DFT results

RPBE ΔSCF on r²SCAN+rVV10 geometries run on pristine CoSi₂(111) terminated by a complete Si–Co–Si triple layer, surface Si atom (bonded to 3 Co and Si, and to Cl and W of the adsorbate; 0.1 Å above the adsorbate-free surface's top heavy atom) beside reacted WCl5 (split into Cl2W (on Co and Si), 2 × Cl (on Si) and Cl (on Co and Si)), θ = 0.91 nm⁻² (remark: its lab check passed, but had no case like this; other products may be lower) finished: Si 2p3/2 core-level binding energy relative to E_F (calibrated against one experimental peak) = 99.65 eV, Si 2p3/2 binding energy shift relative to the substrate peak = 0.16 eV
transition-state theory on r²SCAN+rVV10 run on amorphous Si3N4 with 4.3 NH2 and 4.3 NH per nm², tetrakis(dimethylamido)hafnium adsorbed on a full inhibitor layer of hexafluoroacetylacetone (enol) (bound by Hhfac + NH2* → C5HO2F6* + NH3; 1.7 per nm²), 1.16 nm² cell, gas at 10 Pa (remark: not checked against measurements; one patch of a glass that a learned potential made; the slab has a lower form; with estimated vibrations) finished: log10 θ_eq of the intact molecule at 250 °C, neglecting reactions = -8.8
ωB97X-D3(BJ) run on gaseous W(CO)(NH3), name: ammine(carbonyl)tungsten finished: zero-point vibrational energy = 1.229 eV, min. harmonic vib. freq. = 63 cm⁻¹, largest harmonic wavenumber = 3558 cm⁻¹
r²SCAN+rVV10 run on hydroxylated α-Al₂O₃(0001) surface with 15.3 bridging OH groups per nm², band of the O-H stretch of hydrogen-bonded OH bonded to two Al (one mode per cell) at the reacting site after the step O-H* + SiCl4 → O-SiCl3* + HCl, in-plane cell area of 1.4 nm² (remark: the product may have lower forms) finished: mean length of the bonds involved in the stretch = 0.960 Å, interatomic force constant along the bond axis, from the Cartesian Hessian = 48.4 eV/Å², H···Cl hydrogen-bond length = 2.17 Å
rev-vdW-DF2 run on adsorbed SiHCl on Si-terminated Mo₃Si(110) (remark: some starts fell apart, so it may be short-lived) finished: minimum Si(ads)-Si(surf) bond distance = 2.41 Å, nearest-neighbour Si_ads–Mo_surf distance = 2.44 Å, nearest-neighbour H_ads–Mo_surf distance = 1.83 Å, r(Si–H) within the adsorbate = 1.71 Å, r(Si–Cl) within the adsorbate = 2.07 Å
r2SCAN run on In-Ga-Zn oxide (amorphous, 3:1:1 metal atomic ratio), In atom (with a share of the trapped electrons; neighbours O at 2.15, 2.16, 2.20, 2.22 and 2.35 Å; nearest metal Ga at 2.96 Å; 1.93 Å from the defect) at an O vacancy (charge 0; the missing O was bonded to 2 In and 1 Ga; nearest metals Ga at 1.6 Å, In at 1.9 Å, In at 2.6 Å, In at 3.5 Å and In at 3.7 Å) (remark: such values missed their lab check, which had only other elements; a learned potential made the glass; it may ionize in a larger cell) finished: nuclear quadrupole interaction constant C_Q(¹¹⁵In) = -151 MHz, EFG tensor asymmetry = 0.80
ωB97M-V//ωB97X-D3(BJ) run on gaseous NbOBr2⁻, anion of: dibromooxoniobium finished: ground-state multiplicity = 3
PBEsol on r²SCAN+rVV10 geometries run on cubic HfO₂ (111) slab model (space group P-43m, 5 cation layers, no substrate), adsorbate density 4 H₂O/44 Å² on each face (remark: not checked against measurements; the film left that phase as it relaxed, and what it became depends on the search; some molecules are loosely bound and turn easily; sensitive to the arrangement of H) finished: magnitude of the vacuum-level offset between the two faces = 0.49 eV
HSE06 run on 3C-silicon carbide, point defect Asᵢ, q = +1, 2 unpaired spins finished: interatomic separation r(As-Si) for the 3 Si atoms closest to As = 2.20 Å, As–Si distance (4th nearest Si atom) = 2.22 Å
r2SCAN run on random hcp Ru0.917Mo0.083 alloy finished: average net Bader charge of Ru = -0.07 e, average net Bader charge of Mo = 0.82 e
r2SCAN run on N at the asymmetric 60° grain boundary (-9 3 4)/(-5 -1 20) in C11b MoSi2, lowest arrangement found, 3.32 solute atoms per nm² (remark: the solute changed the boundary's structure) finished: closest N-Si approach = 1.74 Å, average volume of the Voronoi polyhedra around the N solute atoms = 10.1 Å^3
optB88-vdW//rev-vdW-DF2 run on reaction CN* → C* + N* on Si/Ti-terminated C54-TiSi2(131) (axes a < b < c) (remark: not checked against measurements; the surface itself rearranges) finished: reaction energy at infinite separation of the adsorbed species = -0.70 eV
RPBE on r²SCAN+rVV10 geometries run on Ni/o-Hf₀.₅Zr₀.₅O₂/Ni stack in short circuit ((001)-oriented Pca2_1 film, (110)-oriented metal), 8-cation-plane slab with ordered cations, fcc Ni epitaxially strained to the slab, atomically abrupt contacts, no domain walls, zero of polarization at cubic fluorite (remark: the same calculation in HSE06 missed its lab check) finished: Φ_n (P pointing away from the interface) = 1.70 eV, φ_Bn at the interface where P points from the film into the electrode = 2.25 eV, Φ_p (P pointing away from the interface) = 2.47 eV, p-type SBH (polarization into the interface) = 1.92 eV
ωB97X-D3(BJ) run on gas-phase reaction MoOCl4 + SiH3OH → MoO(OSiH3)Cl3 + HCl, second reactant: a molecular model of a lone silanol, in its smallest model; surface modeled: silica finished: entropy of activation at 298 K and 1 bar (singlet pathway, from separated reactants) = -167.8 J/(mol K), ZPE contribution to ΔH‡ relative to the separated reactants on the singlet surface = -7.0 kJ/mol
r²SCAN-D4//ωB97X-D3(BJ) run on dissociative electron capture by gaseous SiCl₄ to give SiCl₃ + Cl⁻ (remark: not checked against measurements) finished: thermochemical threshold at 0 K = 0.96 eV
DD-r²SCAN run on wurtzite beryllium oxide, (Hᵢ + F_O) complex, energetically preferred configuration in each charge state (remark: the pair may not be bound; not checked against measurements) finished: (+2/0) charge transition level above the VBM = 5.55 eV, pressure dependence of the (+2/0) level above E_V, d(E_T − E_V)/dP = 2 meV/GPa, linear pressure coefficient of E_CBM − ε(+2/0) = 49 meV/GPa